Task: estimate the r²SCAN+rVV10 and r²SCAN result for AlGaSe3 in Cc, no. 9.
Answer: elastic constant (C11) 75.6 GPa, elastic constant (C12) 22.7 GPa, elastic constant (C13) 16.3 GPa, elastic constant (C22) 66.0 GPa, elastic constant (C23) 15.0 GPa and elastic constant (C33) 98.2 GPa

Q: What does r²SCAN give for nowackiite (As4Cu6S12Zn3)?
A: The elastic constant (C15) is 7.4 GPa.

Task: estimate the r²SCAN+rVV10 and r²SCAN result for BiO(IO3) in Pca21.
Answer: elastic constant (C11) 119 GPa, elastic constant (C12) 47.2 GPa, elastic constant (C13) 42.6 GPa, elastic constant (C22) 101 GPa, elastic constant (C23) 41.8 GPa and elastic constant (C33) 129 GPa

Task: estimate the r²SCAN result for wurtz-stannite AgCd2GaS4.
Answer: elastic constant (C11) 88.0 GPa, elastic constant (C12) 52.3 GPa, elastic constant (C13) 46.0 GPa, elastic constant (C22) 87.6 GPa, elastic constant (C23) 46.0 GPa and elastic constant (C33) 103 GPa

Q: What does r²SCAN+U and PBEsol+U give for BaMoO3 in C222_1, no. 20?
A: The elastic constant (C11) is 189 GPa, the elastic constant (C12) is 82.4 GPa, the elastic constant (C13) is 52.0 GPa, the elastic constant (C22) is 191 GPa, the elastic constant (C23) is 71.1 GPa and the elastic constant (C33) is 124 GPa.

Q: What does r²SCAN+rVV10 and r²SCAN give for ordered Mg0.5Hg0.5Se in R3m, no. 160?
A: The elastic constant (C11) is 77.3 GPa, the elastic constant (C12) is 43.3 GPa, the elastic constant (C13) is 36.6 GPa, the elastic constant (C33) is 76.9 GPa, the elastic constant (C44) is 12.4 GPa and the elastic constant (C14) is -6.5 GPa.

Q: What does r²SCAN give for Na4S4Sn in P-42_1c, no. 114?
A: The elastic constant (C11) is 42.4 GPa, the elastic constant (C12) is 11.4 GPa, the elastic constant (C13) is 17.3 GPa, the elastic constant (C33) is 61.3 GPa, the elastic constant (C44) is 7.9 GPa and the elastic constant (C66) is 14.3 GPa.

Q: What does r²SCAN give for Al9BO19Si2 in Cm, no. 8?
A: The elastic constant (C44) is 111 GPa, the elastic constant (C55) is 82.1 GPa, the elastic constant (C66) is 81.8 GPa, the elastic constant (C15) is -13.9 GPa, the elastic constant (C25) is 1.9 GPa and the elastic constant (C35) is -9.7 GPa.

Task: estimate the r²SCAN+rVV10 and r²SCAN result for Ag2S2SnTe in Cmc2_1, no. 36.
Answer: elastic constant (C44) 9.9 GPa, elastic constant (C55) 9.7 GPa and elastic constant (C66) 9.7 GPa

Task: estimate the r²SCAN result for Bi14O16(SeO4)5 in C2.
Answer: elastic constant (C11) 134 GPa, elastic constant (C12) 52.2 GPa, elastic constant (C13) 56.7 GPa, elastic constant (C22) 127 GPa, elastic constant (C23) 55.0 GPa and elastic constant (C33) 106 GPa

Q: What does r²SCAN give for Mg2InTaO6 in R3?
A: The elastic constant (C15) is -5.5 GPa.

Task: estimate the r²SCAN result for half-Heusler AuSnY in F-43m, no. 216.
Answer: elastic constant (C11) 144 GPa, elastic constant (C12) 62.0 GPa and elastic constant (C44) 49.9 GPa

Q: What does r²SCAN give for BeSe4Zn3 in P-43m, no. 215?
A: The elastic constant (C11) is 98.9 GPa, the elastic constant (C12) is 53.6 GPa and the elastic constant (C44) is 46.3 GPa.

Task: estimate the r²SCAN result for Mg2Si2As3P in C2.
Answer: elastic constant (C44) 40.8 GPa, elastic constant (C55) 28.0 GPa, elastic constant (C66) 46.9 GPa, elastic constant (C15) -20.9 GPa, elastic constant (C25) 4.3 GPa and elastic constant (C35) 7.0 GPa

Q: What does r²SCAN give for FO2Sb in Cc, no. 9?
A: The elastic constant (C46) is -43.8 GPa.

Q: What does r²SCAN+rVV10 and r²SCAN give for AgCuAl2Te4 in I-42m?
A: The elastic constant (C11) is 73.3 GPa, the elastic constant (C12) is 48.2 GPa, the elastic constant (C13) is 45.6 GPa, the elastic constant (C33) is 72.8 GPa, the elastic constant (C44) is 27.6 GPa and the elastic constant (C66) is 30.0 GPa.